Relaxed structures from a DFT study of N on O's site next to Ti on Zr's site in ZrO2 (P21/c); at a 3-fold site of O

They can include metastable forms, forms that only their symmetry keeps from distorting, and reference structures, such as a clean host or a free molecule. Many lattices were held, and may come from another functional. Learned potentials proposed many of the starting structures, and made any amorphous part.

A supercell with the defect (1 N, 47 O, 1 Ti and 23 Zr atoms, charge +3), relaxed in r2SCAN:
72
Lattice="-6.0151 5.2249 5.2704 -6.0151 -5.2249 5.2704 3.43 0 10.5114" pbc="T T T"
O -3.427 0.782 3.312
Zr -1.685 -0.154 3.829
Zr -4.644 -2.801 4.14
Zr -4.609 2.343 4.129
O -2.908 -1.722 4.367
O -1.081 1.274 5.171
O -5.771 -1.263 5.358
O -0.602 -1.262 5.389
O -5.797 3.902 5.369
O -3.892 -3.505 6.024
O -3.892 1.675 5.991
Zr -2.19 -2.402 6.331
Ti -6.941 2.697 6.439
Zr -2.195 2.833 6.378
Zr -5.077 0.169 6.783
Zr 0.065 0.224 6.825
O -3.387 -0.911 7.076
O -6.697 -3.912 7.784
O -1.512 1.343 7.777
O -6.629 1.363 7.763
O -6.224 -1.346 8.002
O -1.077 -1.34 8.005
O -6.324 3.876 7.957
O -4.323 -4.303 8.645
O 0.871 0.994 8.633
O -9.506 0.871 8.686
O -4.33 0.929 8.661
Zr -7.776 -0.211 9.001
Zr -2.661 -0.205 8.985
Zr 2.565 -0.127 9.002
Zr -5.53 -2.826 9.416
Zr -5.538 2.391 9.444
O -8.945 -1.756 9.679
O -3.865 -1.701 9.739
O -3.89 3.584 9.801
O 1.03 -1.304 10.063
O -7.11 1.268 10.396
O -1.985 1.282 10.409
O -1.583 -1.259 10.606
O -6.646 -1.273 10.67
O -4.704 -3.605 11.265
O 0.402 1.648 11.302
O -4.775 1.675 11.306
N 0.852 -1.444 11.479
Zr -3.095 -2.38 11.636
Zr -3.107 2.832 11.644
Zr -0.929 0.236 11.97
Zr -11.107 0.242 12.052
Zr -5.991 0.212 12.064
O -9.444 -0.943 12.393
O -4.289 -0.904 12.41
O -4.35 4.172 12.592
O -7.552 1.352 13.043
O -2.379 1.353 13.041
O -2.412 -3.891 13.051
O -1.904 -1.328 13.235
O -7.086 -1.319 13.304
O -1.889 3.917 13.265
O -5.176 1.012 14.038
Zr -8.651 -0.222 14.278
Zr -3.507 -0.224 14.274
Zr -6.478 2.441 14.62
Zr -6.406 -2.822 14.688
O -4.704 -1.698 15.01
O -2.801 -3.935 15.684
O -7.789 1.274 15.726
O -2.841 1.312 15.689
O -7.543 -1.292 15.933
O -5.457 2.362 16.828
Zr -3.922 -2.395 16.874
Zr -6.885 0.122 17.386
O -5.078 -0.777 17.528

A supercell with the defect (1 N, 47 O, 1 Ti and 23 Zr atoms, charge +3), relaxed in HSE06:
72
Lattice="-6.0151 5.2249 5.2704 -6.0151 -5.2249 5.2704 3.43 0 10.5114" pbc="T T T"
O -3.416 0.786 3.295
Zr -1.683 -0.152 3.834
Zr -4.64 -2.803 4.142
Zr -4.604 2.335 4.133
O -2.92 -1.703 4.39
O -1.069 1.277 5.164
O -5.784 -1.265 5.365
O -0.614 -1.261 5.394
O -5.805 3.901 5.376
O -3.88 -3.526 6.004
O -3.877 1.652 5.974
Zr -2.193 -2.401 6.327
Ti -6.931 2.7 6.436
Zr -2.2 2.834 6.379
Zr -5.071 0.166 6.787
Zr 0.069 0.23 6.824
O -3.4 -0.934 7.099
O -6.681 -3.912 7.784
O -1.504 1.342 7.773
O -6.614 1.36 7.756
O -6.238 -1.343 8.009
O -1.085 -1.342 8.007
O -6.343 3.872 7.964
O -4.311 -4.289 8.634
O -4.319 0.937 8.649
O 0.875 1.008 8.617
O -9.494 0.896 8.656
Zr -7.785 -0.215 8.999
Zr -2.662 -0.211 8.984
Zr 2.556 -0.118 8.999
Zr -5.524 -2.824 9.417
Zr -5.535 2.382 9.446
O -8.962 -1.739 9.703
O -3.873 -1.687 9.758
O -3.899 3.587 9.81
O 1.025 -1.304 10.033
O -7.102 1.268 10.39
O -1.975 1.277 10.406
O -1.589 -1.263 10.611
O -6.661 -1.272 10.677
O -4.702 -3.604 11.254
O 0.406 1.637 11.283
O -4.772 1.665 11.295
N 0.873 -1.446 11.432
Zr -3.1 -2.376 11.636
Zr -3.117 2.829 11.642
Zr -0.926 0.236 11.968
Zr -11.1 0.245 12.057
Zr -5.99 0.21 12.067
O -9.457 -0.961 12.415
O -4.296 -0.914 12.425
O -4.343 4.189 12.579
O -2.407 -3.893 13.05
O -7.543 1.349 13.038
O -2.367 1.353 13.036
O -1.914 -1.328 13.239
O -7.098 -1.319 13.309
O -1.904 3.917 13.274
O -5.172 1.019 14.022
Zr -8.658 -0.23 14.279
Zr -3.512 -0.225 14.273
Zr -6.481 2.434 14.613
Zr -6.406 -2.825 14.69
O -4.716 -1.683 15.027
O -2.791 -3.935 15.679
O -7.769 1.264 15.729
O -2.827 1.312 15.686
O -7.561 -1.302 15.938
O -5.425 2.387 16.795
Zr -3.928 -2.395 16.872
Zr -6.9 0.103 17.399
O -5.103 -0.812 17.557

A supercell with the defect (1 N, 47 O, 1 Ti and 23 Zr atoms, charge +3), relaxed in PBEsol:
72
Lattice="-6.0151 5.2249 5.2704 -6.0151 -5.2249 5.2704 3.43 0 10.5114" pbc="T T T"
O -3.421 0.784 3.307
Zr -1.679 -0.156 3.832
Zr -4.647 -2.806 4.146
Zr -4.606 2.333 4.131
O -2.915 -1.713 4.38
O -1.078 1.275 5.173
O -5.777 -1.264 5.361
O -0.602 -1.26 5.39
O -5.797 3.909 5.369
O -3.888 -3.509 6.021
O -3.886 1.672 5.991
Zr -2.188 -2.393 6.328
Ti -6.933 2.701 6.434
Zr -2.194 2.841 6.38
Zr -5.079 0.175 6.785
Zr 0.064 0.231 6.825
O -3.394 -0.916 7.084
O -6.692 -3.909 7.788
O -1.51 1.343 7.778
O -6.625 1.361 7.764
O -6.229 -1.345 8.004
O -1.08 -1.344 7.999
O -6.329 3.877 7.961
O -4.32 -4.302 8.648
O 0.873 0.995 8.632
O -9.499 0.882 8.677
O -4.327 0.927 8.661
Zr -7.776 -0.218 9.002
Zr -2.658 -0.214 8.983
Zr 2.567 -0.129 9.001
Zr -5.53 -2.83 9.419
Zr -5.538 2.384 9.443
O -8.952 -1.75 9.691
O -3.867 -1.699 9.745
O -3.892 3.579 9.801
O 1.026 -1.307 10.041
O -7.108 1.269 10.395
O -1.984 1.278 10.407
O -1.58 -1.262 10.604
O -6.651 -1.27 10.67
O -4.707 -3.596 11.268
O 0.404 1.645 11.296
O -4.774 1.677 11.305
N 0.854 -1.442 11.452
Zr -3.094 -2.372 11.636
Zr -3.108 2.836 11.644
Zr -0.928 0.239 11.966
Zr -11.109 0.249 12.057
Zr -5.996 0.22 12.064
O -9.451 -0.946 12.402
O -4.292 -0.904 12.411
O -4.344 4.187 12.58
O -7.555 1.35 13.041
O -2.375 1.354 13.04
O -2.411 -3.889 13.056
O -1.907 -1.328 13.235
O -7.09 -1.321 13.304
O -1.894 3.916 13.269
O -5.175 1.011 14.028
Zr -8.65 -0.231 14.279
Zr -3.505 -0.23 14.27
Zr -6.485 2.43 14.615
Zr -6.409 -2.83 14.689
O -4.71 -1.694 15.015
O -2.8 -3.934 15.686
O -7.787 1.267 15.73
O -2.832 1.308 15.687
O -7.548 -1.296 15.933
O -5.446 2.372 16.812
Zr -3.922 -2.389 16.874
Zr -6.895 0.118 17.395
O -5.091 -0.791 17.541

A supercell with the defect (1 N, 47 O, 1 Ti and 23 Zr atoms, charge +3), relaxed in RPBE:
72
Lattice="-6.0151 5.2249 5.2704 -6.0151 -5.2249 5.2704 3.43 0 10.5114" pbc="T T T"
O -3.436 0.767 3.328
Zr -1.681 -0.16 3.824
Zr -4.641 -2.801 4.138
Zr -4.607 2.34 4.127
O -2.892 -1.741 4.344
O -1.089 1.27 5.175
O -5.759 -1.259 5.352
O -0.589 -1.261 5.388
O -5.779 3.912 5.36
O -3.901 -3.485 6.041
O -3.902 1.694 6.006
Zr -2.186 -2.397 6.331
Ti -6.945 2.704 6.439
Zr -2.191 2.837 6.376
Zr -5.081 0.176 6.779
Zr 0.065 0.226 6.827
O -3.375 -0.889 7.052
O -6.71 -3.911 7.784
O -1.518 1.346 7.779
O -6.64 1.365 7.77
O -6.214 -1.349 7.996
O -1.07 -1.344 8.002
O -6.308 3.881 7.955
O 0.868 0.984 8.65
O -4.329 -4.313 8.656
O -9.521 0.843 8.714
O -4.336 0.921 8.673
Zr -7.771 -0.213 9.001
Zr -2.66 -0.209 8.983
Zr 2.575 -0.13 9.002
Zr -5.535 -2.833 9.413
Zr -5.539 2.388 9.443
O -8.925 -1.78 9.65
O -3.859 -1.714 9.72
O -3.886 3.581 9.789
O 1.046 -1.325 10.073
O -7.119 1.265 10.399
O -1.996 1.282 10.408
O -1.577 -1.256 10.602
O -6.634 -1.272 10.666
O -4.704 -3.605 11.275
O -4.777 1.68 11.315
O 0.394 1.663 11.324
N 0.842 -1.431 11.5
Zr -3.094 -2.377 11.633
Zr -3.103 2.837 11.643
Zr -11.108 0.246 12.048
Zr -0.932 0.239 11.972
Zr -5.994 0.215 12.063
O -9.434 -0.928 12.373
O -4.286 -0.899 12.396
O -4.35 4.169 12.593
O -7.563 1.353 13.044
O -2.39 1.355 13.043
O -2.417 -3.888 13.05
O -1.896 -1.329 13.232
O -7.076 -1.32 13.302
O -1.878 3.912 13.258
O -5.177 1.011 14.052
Zr -8.647 -0.222 14.277
Zr -3.504 -0.227 14.273
Zr -6.479 2.436 14.621
Zr -6.409 -2.826 14.688
O -4.7 -1.706 14.996
O -2.812 -3.929 15.686
O -7.796 1.273 15.727
O -2.854 1.312 15.686
O -7.533 -1.289 15.93
Zr -3.92 -2.388 16.874
O -5.477 2.37 16.874
Zr -6.879 0.125 17.383
O -5.059 -0.741 17.498
